First-principles data

trigonal Cd3Hg3S2Te4 in P3m1 was studied in DFT-PBEsol, where its formation energy equals -0.3 eV per atom.